First-principles data

orthorhombic cobalt rhodium selenide CoRh2Se2 (space group Ibam) was studied in DFT (r2SCAN), where its main component V_zz of the EFG tensor at Co equals 4.74 ×10²¹ V/m², its EFG asymmetry parameter η at the Co site equals 0.75, its absolute value of eQV_zz/h at the cobalt nucleus equals 48.1 MHz, its highest NQR transition frequency for Co equals 9.69 MHz, its main component V_zz of the EFG tensor at Rh equals 5.68 ×10²¹ V/m² and its EFG asymmetry parameter η at the Rh site equals 0.60.
tetragonal tungsten molybdenum silicide WMo4Si3 (space group I4/mcm) was studied in DFT (r2SCAN), where its main component V_zz of the EFG tensor at W equals -6.22 ×10²¹ V/m², its EFG asymmetry parameter η at the W site equals 0.00, its main component V_zz of the EFG tensor at Mo equals 5.62 ×10²¹ V/m², its EFG asymmetry parameter η at the Mo site equals 0.58, its absolute value of eQV_zz/h at the molybdenum nucleus equals 2.99 MHz and its highest NQR transition frequency for Mo equals 0.848 MHz.
ScAgGe (space group P-62m) was studied in DFT (r2SCAN), where its main component V_zz of the EFG tensor at Sc equals 0.95 ×10²¹ V/m², its EFG asymmetry parameter η at the Sc site equals 0.60, its absolute value of eQV_zz/h at the scandium nucleus equals 5.04 MHz, its highest NQR transition frequency for Sc equals 1.04 MHz, its main component V_zz of the EFG tensor at Ag equals -1.69 ×10²¹ V/m² and its EFG asymmetry parameter η at the Ag site equals 0.09.
monoclinic potassium titanium oxide K2Ti8O17 (space group C2/m) was studied in DFT (r2SCAN), where its main component V_zz of the EFG tensor at K equals 2.38 ×10²¹ V/m², its EFG asymmetry parameter η at the K site equals 0.22, its absolute value of eQV_zz/h at the potassium nucleus equals 3.47 MHz and its highest NQR transition frequency for K equals 1.75 MHz.
Within DFT (r2SCAN), orthorhombic intermetallic Mg8Ga3Sn2 (space group Cmmm) is found to have a main component V_zz of the EFG tensor at Sn of 8.58 ×10²¹ V/m² and an EFG asymmetry parameter η at the Sn site of 0.13.
Within DFT (r2SCAN), hexagonal V4CP2 (space group P-62m) is found to have a main component V_zz of the EFG tensor at C of 0.56 ×10²¹ V/m² and an EFG asymmetry parameter η at the C site of 0.95.
Within DFT (r2SCAN), orthorhombic intermetallic Y3Pd2Zn9 (space group Immm) is found to have a main component V_zz of the EFG tensor at Pd of 6.07 ×10²¹ V/m², an EFG asymmetry parameter η at the Pd site of 0.82, an absolute value of eQV_zz/h at the palladium nucleus of 96.8 MHz and a highest NQR transition frequency for Pd of 26.4 MHz.
BaAgBi (space group P-6m2) was studied in r2SCAN+rVV10, where its main component V_zz of the EFG tensor at Ba equals -3.20 ×10²¹ V/m², its EFG asymmetry parameter η at the Ba site equals 0.00, its absolute value of eQV_zz/h at the barium nucleus equals 18.3 MHz, its highest NQR transition frequency for Ba equals 9.13 MHz, its main component V_zz of the EFG tensor at Ag equals 16.8 ×10²¹ V/m² and its EFG asymmetry parameter η at the Ag site equals 0.00.
tetragonal Cu2SnGeAs4 (space group I-4) was studied in DFT (r2SCAN), where its main component V_zz of the EFG tensor at As equals -13.1 ×10²¹ V/m², its EFG asymmetry parameter η at the As site equals 0.72, its absolute value of eQV_zz/h at the arsenic nucleus equals 98.2 MHz and its highest NQR transition frequency for As equals 53.2 MHz.
Within DFT (r2SCAN), rhombohedral Ba3SrY2Sb2O12 (space group R3) is found to have a main component V_zz of the EFG tensor at Sr of 1.91 ×10²¹ V/m², an EFG asymmetry parameter η at the Sr site of 0.01, an absolute value of eQV_zz/h at the strontium nucleus of 14.1 MHz and a highest NQR transition frequency for Sr of 2.35 MHz.
monoclinic strontium lead selenide Sr5PbSe6 (space group C2/m) was studied in r2SCAN+rVV10, where its main component V_zz of the EFG tensor at Pb equals 0.25 ×10²¹ V/m² and its EFG asymmetry parameter η at the Pb site equals 0.20.
Within DFT (r2SCAN), RbKBeH4 (space group Cmcm) is found to have a main component V_zz of the EFG tensor at Rb of -4.94 ×10²¹ V/m², an EFG asymmetry parameter η at the Rb site of 0.50, an absolute value of eQV_zz/h at the rubidium nucleus of 16.0 MHz, a highest NQR transition frequency for Rb of 8.31 MHz, a main component V_zz of the EFG tensor at K of 2.77 ×10²¹ V/m² and an EFG asymmetry parameter η at the K site of 0.19.